Calculated properties

Calculations on Mg3ZnPb2S4Se2 (P1) (-0.75% biaxial strain in the (001) plane) with PET-OMat-S (machine-learned potential) yield an energy relative to the unstrained cell of 0.397 meV/atom and a mean in-plane stress, positive in tension of -0.319 GPa.

Calculations on Ni<sub>3</sub>Pt<sub>4</sub>Mo (I4/mmm, no. 139) (at 1.5 GPa) with r²SCAN yield a density of states within about 0.2 eV of the Fermi level of 1.273 states/eV per atom.

With GGA-PBEsol, we obtain for AuPt<sub>5</sub> (Cmmm, no. 65) a formation energy of 0.0 eV/atom.

With HSE, we obtain for RhAgCuAl5 (P3m1) a density of states within about 0.2 eV of the Fermi level of 0.241 states/eV per atom.

Calculations on PtCr<sub>3</sub>N (P-4m2, no. 115) with r²SCAN yield a density of states within about 0.4 eV of the Fermi level of 0.677 states/eV per atom, a largest spin moment on one atom of 2.637 μB and an orbital moment of the most magnetic element of -0.010 μB.

With GGA-PBEsol, we obtain for Ga<sub>6</sub>NiEu (P4/mmm, no. 123) a density of states within about 0.2 eV of the Fermi level of 0.424 states/eV per atom, a shear modulus (Hill average) of 42.30 GPa, a Young's modulus (Hill average) of 108.4 GPa, an elastic constant C11 of 144.8 GPa, an elastic constant C12 of 38.62 GPa and an elastic constant C13 of 58.78 GPa.

Calculations on CuV (Pm-3m, no. 221) with HSE (remark: doubtful: the cell is unstable against strain in DFT) yield a bulk modulus of 175 GPa.

With PET-OMat-S (machine-learned potential), we obtain for BiLa<sub>5</sub>Se<sub>4</sub> (I4/m, no. 87) a bulk modulus of 60 GPa.

Calculations on Mo<sub>7</sub>Nb (P4/mmm, no. 123) (at 5 GPa) with MACE-MPA-0 (machine-learned potential) yield a volume of 16 Å³/atom.

Calculations on Al<sub>12</sub>Rh<sub>3</sub>Ir (Imm2, no. 44) (+1.8% shear strain between [100] and [001]) with BEEF-vdW yield a density of states within about 0.4 eV of the Fermi level of 0.225 states/eV per atom, an energy relative to the unstrained cell of 0.418 meV/atom and a shear stress of 0.523 GPa.

Calculations on 1T-PtS<sub>2</sub> (+2.25% shear strain between [1-100] and [0001]) with r2SCAN+D3(BJ) yield a calculated band gap of 0.7 eV. Measurements on unstrained PtS2 (P-3m1) find a band gap of 0.95 eV (layer-type structure).

With GGA-PBEsol, we obtain for B<sub>2</sub>NAs (Cm, no. 8) a volume of 10 Å³/atom.

Calculations on Sn5SSe3Te (I4mm) (at 0.5 GPa) with PET-OMAD-S (machine-learned potential) yield a volume of 27 Å³/atom.

Calculations on Cu2PtAl3 (P4/mmm) with r²SCAN yield a density of states within about 0.2 eV of the Fermi level of 0.233 states/eV per atom, a shear modulus (Hill average) of 45.96 GPa, a Young's modulus (Hill average) of 125.2 GPa, an elastic constant C11 of 163.3 GPa, an elastic constant C12 of 149.1 GPa and an elastic constant C13 of 126.6 GPa.

Calculations on Sn<sub>5</sub>ZrN<sub>8</sub> (R-3m, no. 166) with PET-OMat-S (machine-learned potential) yield an elastic constant C44 of 87.09 GPa, a Poisson's ratio (Hill average) of 0.250, a longitudinal speed of sound in a polycrystal of 6.457 km/s, a transverse speed of sound in a polycrystal of 3.726 km/s and an elastic Debye temperature of 514.7 K.

With MS2, we obtain for Y<sub>2</sub>C<sub>3</sub>N<sub>6</sub> (C2/m, no. 12) (-1% uniaxial strain along [010]) a calculated smallest direct gap of 2.912 eV.

With optPBE-vdW, we obtain for Pu2O2S (P-3m1) (+2.4% uniaxial strain along [0001], other dimensions held) a lowest optical phonon at the zone centre (negative if imaginary) of 74.69 cm⁻¹.

With PET-OMat-S (machine-learned potential), we obtain for BeTl2SiTe4 (Fmm2) a formation energy of -0.2 eV/atom.

Calculations on ZnNi<sub>8</sub> (I4/mmm, no. 139) (+2% uniaxial strain along [110]) with r²SCAN yield a calculated band gap of 0.0 eV.

Calculations on CdKCl<sub>2</sub>Br (P4/mmm, no. 123) with r2SCAN+SOC yield a calculated smallest direct gap of 2.546 eV.

With optB88-vdW, we obtain for ordered Cd<sub>0.6</sub>Hg<sub>0.4</sub>Se<sub>0.8</sub>Te<sub>0.2</sub> (R3m, no. 160) (remark: doubtful: it includes the strain energy of another functional's geometry) a formation energy of -0.4 eV/atom.

With optB88-vdW, we obtain for GaCd<sub>2</sub>AgSe<sub>4</sub> (Pm, no. 6) (remark: doubtful: it includes the strain energy of another functional's geometry) a formation energy of -0.4 eV/atom.

With GGA-PBEsol, we obtain for CoIr<sub>4</sub>Ru<sub>3</sub> (Amm2, no. 38) (+1.5% uniaxial strain along [100]) a volume of 13 Å³/atom.

With GGA-PBEsol, we obtain for VTiO<sub>4</sub> (I-4m2, no. 119) a formation energy of -2.7 eV/atom.

Calculations on Li<sub>3</sub>Ag<sub>5</sub> (P4/mmm, no. 123) (at 9 GPa) with HSE yield a calculated band gap of 0.0 eV.

Calculations on a sheet of HfSSe with r2SCAN+rVV10 (remark: doubtful) yield an electron affinity of 5.6 eV.

With DFT-LDA, we obtain for SnNb<sub>2</sub>Ba<sub>3</sub>O<sub>9</sub> (P-3m1, no. 164) (+2% biaxial strain in the (10-10) plane) a density of states within about 0.4 eV of the Fermi level of 0.294 states/eV per atom.

Calculations on Cu2CdSiSe4 (Ama2) with GGA-PBEsol yield a lowest optical phonon at the zone centre (negative if imaginary) of 40.76 cm⁻¹.

With DD-RSH-CAM, we obtain for C<sub>4</sub>HN<sub>5</sub> (P2<sub>1</sub>/c, no. 14) (+1% uniaxial strain along [100]) a calculated band gap of 7.1 eV.

Calculations on Ta<sub>4</sub>Zr<sub>3</sub>C<sub>7</sub> (R3m, no. 160) with LAK (remark: doubtful: it includes the strain energy of another functional's geometry) yield a formation energy of -0.8 eV/atom.

With revPBE0, we obtain for Si<sub>3</sub>H<sub>12</sub>AlN (R3m, no. 160) a calculated band gap of 6.4 eV.

Calculations on CoIr<sub>2</sub>Ta (Amm2, no. 38) with MACE-MPA-0 (machine-learned potential) (remark: without LO-TO splitting) yield a highest zone-center phonon frequency of 210 cm-1.